compound  symmetry  system  theory  remark  result
Sb2Te3  -  recoiling Te atom, tetradymite structure, bonded to 3 Sb, 140-atom cell at 0 K, at r2SCAN+rVV10's lattice, kicked along [0.68 -1 0.32 0.05], 28° from pointing at a bonded neighbour, on a line that passes 1.2 Å from the Te atom 4.1 Å ahead  r2SCAN molecular dynamics  -  greatest kinetic energy of any other atom (after a recoil of 20.6 eV) 7.3 eV
alpha-Al2O3  R-3c  Ge on Al's site next to Si on Al's site, charge -1, spin 1/2, about C3 symmetry, nucleus: Al with 6 O at 1.87 to 2.07 Å, 2.87 Å from the atom with the most spin  DFT-HSE06  this charge is never the stable one; the isotropic part lacks core polarization  principal ²⁷Al hyperfine value (smallest in size) 34.4 MHz; principal ²⁷Al hyperfine value (middle in size) 34.4 MHz; principal ²⁷Al hyperfine value (largest in size) 51.2 MHz
amorphous In-Ga-O with In:Ga = 1:5  -  O atom (bonded to 3 Ga; 3.73 Å from the defect) at an O vacancy (charge +2; the missing O was bonded to 4 Ga; nearest metals Ga at 2.2 Å, Ga at 2.3 Å, Ga at 3.1 Å, Ga at 3.1 Å and Ga at 3.1 Å)  DFT-r2SCAN  not checked against measurements; a learned potential made the glass; includes a lasting rearrangement of the glass; without the cell's charged background, about 0.2 eV higher per unit of positive charge; with the core hole its sign may differ  initial-state O 1s binding-energy shift (relative to its element's mean in the defect-free film) -0.38 eV; initial-state O 1s binding-energy shift (relative to the same atom without the defect) -0.16 eV
HfO2  Pca21  Si on Hf's site next to Zr on Hf's site, charge -1, spin 1/2, about C1 symmetry, nucleus: O with 3 Hf at 2.08 to 2.14 Å, 2.61 Å from the atom with the most spin  DFT-HSE06  the electron may be partly the host's own  isotropic ¹⁷O hyperfine coupling a -48.5 MHz; axial ¹⁷O hyperfine coupling b (A∥ = a + 2b) -5.05 MHz; quadrupole coupling eQVzz/h of ¹⁷O -1.26 MHz; field-gradient asymmetry η 0.56; net spin on the atom (in its Voronoi cell) 0.051 electrons; net s spin on the atom (in its PAW sphere) 0.005 electrons
polar orthorhombic (Pca21) Hf0.5Zr0.5O2 with Sn on 6.25% of the cation sites  -  (001) film at +2% biaxial strain, one quasi-random Hf15Zr15Sn2O64 cell, lowest unconstrained path found for polarization reversal in 32 formula units  DFT (LDA)  not checked against measurements; the path passes a structure below both polar states; its saddle is one of uniform reversal  switching barrier 17.6 meV per formula unit
cleavage of the Si–Cl bond in the Si(SiH$_{3}$)$_{3}$–Cl cluster model of halogen-etched silicon by HF$_{2}$⁻ in aqueous solution  -  2 additional explicit water molecules, 1 M etchant, associative mechanism  LC-ωPBE-D3(BJ)/SMD//B3LYP-D4  this method missed its lab check  Gibbs energy of the reactant complex relative to the separated reactants (25 °C) 23.7 kJ/mol; Gibbs energy of the intermediate relative to the separated reactants (adduct, 25 °C) -0.8 kJ/mol; Gibbs energy of the product complex relative to the separated reactants (25 °C) -12.5 kJ/mol
H interstitial near where SiO$_{2}$ meets the (1$\bar{1}$00) face of GaN  -  1.3 Å from interface 2 on the GaN side, binds 1 N when charged +1 and 3 Ga when charged -1  DFT-r2SCAN  one site in one model; one charge is only metastable; the H stays a proton, with its electrons on the stack's own atoms; the same calculation in HSE06 missed its lab check  transition level above valence band of GaN (+1/0) 2.45 eV
amorphous Ga-Zn oxide (Ga:Zn = 2:1)  -  O atom (bonded to 2 Ga; 3.78 Å from the defect) at an O vacancy holding one H (charge +1; as H on metal; the missing O was bonded to 2 Ga and 1 Zn; nearest metals Ga at 1.6 Å, Zn at 2.4 Å, Ga at 2.4 Å, Ga at 3.1 Å and Ga at 3.1 Å)  HSE06 on r2SCAN geometries  such values missed their lab check; a learned potential made the glass  quadrupole coupling C_Q of ¹⁷O -5.86 MHz
β-Ga2O3  C2/m  Te on O's site, charge +1, spin 1/2, on the O site with 3 Ga at a mean 1.91 Å, about Cs symmetry, nucleus: Ga with 4 O at 1.82 to 1.89 Å, 3.12 Å from the atom with the most spin, mean of 2 alike  r2SCAN on HSE06 geometries  this charge is never the stable one  quadrupole coupling eQVzz/h of ⁶⁹Ga 18.1 MHz; net spin on the atom (in its Voronoi cell) 0.008 electrons
clean AlN(10$\bar{1}$0)  -  ordered monolayer of the alcohol C4H10O (R-OH → RO* + H*, R = butyl, H* on a surface anion)  BEEF-vdW on rev-vdW-DF2 geometries  not checked against measurements; a small difference, which magnifies errors  reaction energy per added molecule (on going from 2.59 to 3.24 per nm², negative if favourable) -4.0 eV; reaction energy per added molecule (on going from 3.24 to 4.32 per nm², negative if favourable) -2.7 eV
diamond cubic Si  Fd$\bar{3}$m  platinum–gallium complex (Pt$_\text{Si}$–Ga$_\text{Si}$), most stable geometry for each charge state  DFT-HSE06  -  lowest principal value of the elastic dipole (positive if it expands the crystal) (charge 0) -2.3 eV; middle principal value of the elastic dipole (positive if it expands the crystal) (charge 0) -0.8 eV; highest principal value of the elastic dipole (positive if it expands the crystal) (charge 0) 7.4 eV
amorphous Ga-Zn-O with Ga:Zn = 1:5  -  Zn atom (bonded to 4 O; to 5 O without the defect; 3.01 Å from the defect) at an O vacancy (charge 0; the missing O was bonded to 4 Zn; nearest metals Zn at 1.5 Å, Zn at 1.7 Å, Zn at 2.4 Å, Zn at 2.9 Å and Zn at 3.0 Å)  HSE06 on r2SCAN geometries  such values missed their lab check; a learned potential made the glass; includes a lasting rearrangement of the glass  quadrupole coupling C_Q of ⁶⁷Zn -10.7 MHz
gaseous TeEt2  -  name: diethyltellurium  binary-encounter-Bethe (BEB) theory on G0W0 levels//ωB97X-D3(BJ)  this method missed its lab check  peak total electron-impact ionization cross section 18.3 Å²
HfB$_{2}$  P6/mmm  rhodium diffusion via vacancies, replacing hafnium, with a hafnium-site vacancy as its partner  DFT-r2SCAN  -  Bader charge of Rh (at the transition state) -0.35 e; magnetic moment of Rh (at the transition state) 0 μB; relaxation volume (at the transition state) 3.1 Å³; shortest Rh-B distance (at the transition state) 2.22 Å; shortest Rh-Hf distance (at the transition state) 2.61 Å
α-cristobalite SiO$_{2}$(101) slab terminated by 4.9 single Si–OH groups per nm² of surface  -  etch step (*O)SiF2(CH3) + HF(g) + NH3(g) → *OH + NH3(g) + SiF3(CH3)(g) (HF breaking the last Si-O back bond, with NH3 as the proton's relay), cell area 1.63 nm²  HSE06-D3(BJ)//r2SCAN+rVV10 with a ωB97M-V cluster correction  not checked against measurements  reaction energy (from the separated reactants to the separated products) 0.08 eV; reaction energy (from the separated reactants to the adsorbed products, before desorption) -1.04 eV; desorption energy of both gaseous products 1.12 eV
ZrSiO$_{4}$  I4$_{1}$/amd  nitrogen–fluorine complex (N$_\text{O}$–F$_\text{O}$), most stable geometry for each charge state  DFT-r2SCAN  the supercell may bias an open shell's anisotropy; not checked against measurements  slope of the formation energy with tensile biaxial strain in the (001) plane (charge +1, Fermi level at the valence band top) -68 meV/%; slope of the formation energy with tensile strain under uniaxial stress along [100] (charge +1, Fermi level at the valence band top, minimum over orientations) -87 meV/%; slope of the formation energy with tensile strain under uniaxial stress along [100] (charge +1, Fermi level at the valence band top, maximum over orientations) 23 meV/%
IrAl$_{3}$  P6$_{3}$/mmc  rearranged defect that started as Cl on the Ir site  r2SCAN + defect scattering theory  not checked against measurements; the lattice has imaginary phonons in one or more functionals; may not be converged with the cell's size; a host atom left its site as it relaxed; may depend on the cell's size  residual resistivity in the dilute limit (averaged over directions) 168 μΩ cm per at.%; residual resistivity in the dilute limit (along a) 162 μΩ cm per at.%; residual resistivity in the dilute limit (along c) 179 μΩ cm per at.%
reactant complex of the gas-phase protolysis Ni(tmeda)Cl2 + HN(CH3)2 → Ni(N(CH3)2)(tmeda)Cl + HCl  -  triplet; tmeda: tetramethylethylenediamine  ωB97X-V  -  H-Cl distance (bond that the reaction forms) 2.54 Å; H-Cl Mayer bond order (bond that the reaction forms) 0.05
an O vacancy with added 2 H near the interface of monoclinic HfO2(001) on amorphous SiO2  -  5.9 Å into the monoclinic HfO2 from interface 1  DFT-HSE06  one site in one model; its depth differs with its charge; not checked against measurements  binding energy (positive if bound) relative to 2 free H atoms (charge +2 before and after) 6.10 eV; binding energy (positive if bound) relative to 2 free H atoms (charge +1 before and after) 4.52 eV; binding energy (positive if bound) relative to 2 free H atoms (charge 0 before and after) 5.48 eV; binding energy (positive if bound) relative to 2 free H atoms (charge -1 before and after) 5.50 eV; binding energy (positive if bound) relative to 2 free H atoms (charge -2 before and after) 5.93 eV; binding energy (positive if bound) relative to 2 free H atoms (Fermi level at mid-gap of monoclinic HfO2) 6.10 eV
non-polar orthorhombic (Pbcn) HfO2 with La on 3.12% of the cation sites, Y on 3.12% of the cation sites and compensating vacancies on 1.56% of the O sites  -  stress-free, one quasi-random Hf30LaYO63 cell  DFT-PBEsol  not checked against measurements  shortest edge of the pseudocubic cell 4.950 Å; middle edge of the pseudocubic cell 5.211 Å; longest edge of the pseudocubic cell 5.677 Å
the gas-phase dissociative ionization e⁻ + Hf(SiH3)(NMe2)3 → Hf(NMe2)3⁺ + SiH3 + 2 e⁻  -  -  ωB97M-V//ωB97X-D3(BJ)  not checked against measurements  thermochemical threshold energy at 0 K 8.43 eV
amorphous Zr2Al2O7  -  reaction Zr-O + HBr → Zr-Br + H-O of one molecule with one Zr-O bond, at one 2.19 Å bond picked as typical, with the attacked Zr bonded to 7 O, and the leaving O to 1 Al and 3 Zr at angles of 101°, 105° and 114° to the bond  rev-vdW-DF2 on r2SCAN+rVV10 geometries  barely checked against measurements; a learned potential made the glass; other bonds change too; probably about 0.2 eV too low, to judge by coupled cluster on molecules; the search is unsure in glasses with a metal; the highest of 2 saddles; the attacked bond doesn't fully break  transition-state energy (relative to the free gas and the empty glass) 4.36 eV; activation barrier (from the molecule's lowest state beside the bond) 0.23 eV
rupture of the Si–N linkage upon HF$_{2}$⁻ attack on SiF$_{3}$–N(SiH$_{3}$)$_{2}$ (a molecular model of silicon nitride) in aqueous media  -  2 additional explicit water molecules, 1 M etchant, associative mechanism  ωB97M-V/SMD//B3LYP-D4  this method missed its lab check; ωB97M-V's Si-N barriers are far below those from measured etch rates  Gibbs energy barrier at 25 °C (largest rise from the reactants or any minimum reached first) 37.3 kJ/mol; log10 of the Eyring rate per bond in s⁻¹ (25 °C, 1 mol/L of etchant) 6.3
aqueous cleavage of the Si-H bond of Si-H at a corner of a ten-atom cage cut from silicon and capped with H, as on a (111) face (a cluster model of silicon) by OH⁻ with N(CH3)4⁺  -  associative mechanism, 3 additional explicit waters, preformed etchant complex at 1 mol/L  LC-ωPBE-D3(BJ)/SMD//B3LYP-D4  this method missed its lab check; in ωB97M-V/SMD it lies below a neighboring minimum, so is no barrier from that side  Gibbs energy of the third transition state relative to the separated reactants (H transfer, 25 °C) 55.8 kJ/mol
amorphous In-Zn-O with In:Zn = 1:3  -  O atom (bonded to 1 In and 3 Zn; 2.89 Å from the defect) at an O vacancy holding two H (charge 0; as two H on metals; the missing O was bonded to 4 Zn; nearest metals Zn at 1.7 Å, Zn at 2.0 Å, Zn at 2.5 Å, Zn at 3.1 Å and Zn at 3.4 Å)  DFT-r2SCAN  not checked against measurements; a learned potential made the glass; includes a lasting rearrangement of the glass; with the core hole its sign may differ  initial-state O 1s binding-energy shift (relative to its element's mean in the defect-free film) -0.19 eV; initial-state O 1s binding-energy shift (relative to the same atom without the defect) 0.09 eV
Nb on W's site in amorphous WSi2  -  mean over sites  RPBE on r2SCAN geometries  not checked against measurements; a learned potential made the glass; sites were chosen for an easy hop of the host's atom  binding energy to a neighbouring W vacancy (positive if they attract) -0.08 eV; barrier to hop into a neighbouring W vacancy 1.60 eV; activation energy of the vacancy hop relative to W's own (barrier difference less binding) -0.56 eV
gas-phase ligand exchange between BH$_{2}$Br and SiH$_{4}$ to form BH$_{3}$ and SiH$_{3}$Br  -  -  transition-state theory with Eckart tunneling on CCSD(T)//ωB97X-D3(BJ)  not checked against measurements; its basis overbinds saddles with such heavy atoms, so the barrier is probably too low  log10 of the rate constant in cm³ molecule⁻¹ s⁻¹ (100 °C, high-pressure limit) -21.5; log10 of the rate constant in cm³ molecule⁻¹ s⁻¹ (200 °C, high-pressure limit) -19.6; log10 of the rate constant in cm³ molecule⁻¹ s⁻¹ (300 °C, high-pressure limit) -18.4; log10 of the rate constant in cm³ molecule⁻¹ s⁻¹ (400 °C, high-pressure limit) -17.5
N_C + H near the SiO$_{2}$/4H-SiC interface on the (11$\bar{2}$0) face  -  interface 1, depth 2.4 Å on the 4H-SiC side  DFT-r2SCAN  one site in one model; involves a charge that breaks a bond of the interface's own; the passivant doesn't stay bonded at the defect; not checked against measurements  binding energy (positive if bound) relative to a free H atom (charge 0 before and after) 3.04 eV; binding energy (positive if bound) relative to a free H atom (Fermi level at mid-gap of 4H-SiC) 3.04 eV; binding energy (positive if bound) relative to a free H atom (Fermi level at the CBM of 4H-SiC) 2.05 eV
Cu  Fm$\bar{3}$m  ordered Zn-for-Cu substitution (1 per 16 Cu sites), neutral Cu$_{15}$Zn cell of space group Im-3m, uniaxial tension along [110], other stress components relaxed  DFT-r2SCAN  not checked against measurements; earlier instabilities weren't tested  ideal tensile strength (first peak of the true stress) 5.16 GPa; engineering tensile strain at the peak stress 7.5 %; change in the ideal tensile strength from the pure host's -5.0 %
monoclinic ZrO2  P21/c  Sr on Zr's site next to a vacancy of O, charge -1, spin 1/2, on the O site with 3 Zr at a mean 2.09 Å, about C1 symmetry, nucleus: Zr with 6 O at 2.00 to 2.28 Å, 3.59 Å from the atom with the most spin  DD-PBE0 on HSE06 geometries  hardly checked against measurements for such a metal; the orbital term is left out, and may be large; the isotropic part lacks core polarization  axial ⁹¹Zr hyperfine coupling b (A∥ = a + 2b) -13.5 MHz
a free-standing (100) film of 6 cation layers cut from polar orthorhombic (Pca21) ZrO2  -  polar axis c, 1×2 cell, bare, doped with 1 La for Zr and 1 F for O per 51 Å² cell, dopants in the middle layers  one-shot HSE06 on r2SCAN+rVV10 orbitals and geometries  not checked against measurements; the k-mesh can miss a band edge  ionisation energy (face with the higher vacuum level) 8.34 eV; ionisation energy (face with the lower vacuum level) 8.06 eV; electron affinity (face with the higher vacuum level) 3.31 eV; electron affinity (face with the lower vacuum level) 3.03 eV; calculated band gap (counting any surface states) 5.03 eV
VN  P$\bar{6}$m2  rhenium diffusion via vacancies, occupying the V lattice site, associated with a missing V atom  RPBE on r2SCAN geometries  not checked against measurements; activation energies built on it missed their lab check  migration barrier (along [001]) 2.80 eV; upper bound on the migration barrier (in all three dimensions) 4.18 eV; top of the highest hop in which the guest moves (above the lowest guest-vacancy pair) 2.80 eV